Calculated properties

formula & symmetry & theory & result \\
\hline
triclinic C$_{18}$H$_{12}$N$_6$NiS$_4$ & P$\bar{1}$, no. 2 & r²SCAN+rVV10 & bulk-to-shear modulus ratio 2.84; speed of sound (longitudinal) 3.75 km s⁻¹; sound velocity v$_T$ (shear mode) 1.84 km s⁻¹; average acoustic velocity 2.06 km s⁻¹; Debye temperature θ$_D$ 267 K; minimal lattice thermal conductivity (k$_{min}$) 0.78 W/mK \\
orthorhombic Sr$_3$Ge$_5$ & Cmcm, no. 63 & r²SCAN & average atomic basin volume of strontium from Bader analysis 20.2 Å^3; average atomic basin volume of germanium from Bader analysis 29.1 Å^3 \\